compound	symmetry	system	theory	result	measured
monoclinic KNaCdO2 (potassium sodium cadmium oxide)	C2/m, monoclinic	-	r2SCAN	lowest optical phonon at the zone centre (negative if imaginary) 60.85 cm⁻¹	-
AlB2-type YSi2	-	+1.2% [0001]/[1-100] shear strain	HSE06	lowest optical phonon at the zone centre (negative if imaginary) 119.9 cm⁻¹	-
rhombohedral InGaPSb	R3m, rhombohedral	-	PBEsol	lowest optical phonon at the zone centre (negative if imaginary) 29.40 cm⁻¹	-
1T-HfSe2	P-3m1, trigonal	-1.6% [1-100] uniaxial strain	vdW-DF3-opt1	lowest optical phonon at the zone centre (negative if imaginary) 93.26 cm⁻¹	-
Li2HfCl6	P-31m	on the lattice of Li2HfBr6	LDA	lowest optical phonon at the zone centre (negative if imaginary) 69.61 cm⁻¹	-
hexagonal MoN (molybdenum nitride)	P63/mmc, hexagonal	biaxial ε∥ = +2.4%, (11-20) plane	HSE06	lowest optical phonon at the zone centre (negative if imaginary) 103.7 cm⁻¹	-
orthorhombic Zn2Cd3SSe4	Imm2, orthorhombic	biaxial ε∥ = +0.75%, (001) plane	PBEsol	lowest optical phonon at the zone centre (negative if imaginary) 37.94 cm⁻¹	-
rhombohedral Ti3S (titanium sulfide)	R-3c, rhombohedral	-	rev-vdW-DF2	lowest optical phonon at the zone centre (negative if imaginary) 30.76 cm⁻¹	-
tetragonal Al4NPAs2	P-42m, tetragonal	-	LDA	lowest optical phonon at the zone centre (negative if imaginary) 106.8 cm⁻¹	-
orthorhombic K2TaNbO6 (potassium tantalum niobium oxide)	Imm2, orthorhombic	-	r2SCAN	lowest optical phonon at the zone centre (negative if imaginary) -30.69 cm⁻¹; mean electronic relative permittivity 4.934; long-wavelength refractive index (mean over directions) 2.221	KTa0.5Nb0.5O3 (alloy): refractive index = 2.275 (film, at 488 nm)
trigonal CaBeSbH	P3m1, trigonal	-	r2SCAN	lowest optical phonon at the zone centre (negative if imaginary) 149.2 cm⁻¹; mean electronic relative permittivity 9.183; long-wavelength refractive index (mean over directions) 3.030; birefringence (extraordinary less ordinary index) -0.326	-
rhombohedral RhCuAl4 intermetallic	R-3m, rhombohedral	-	PBEsol	lowest optical phonon at the zone centre (negative if imaginary) 103.6 cm⁻¹; resistivity from phonons at 300 K (in the basal plane) 8.055 μΩ cm; resistivity from phonons at 300 K (along c) 10.50 μΩ cm; electron-phonon coupling constant λ 0.357; electrons' mean free path at 300 K 12.28 nm	-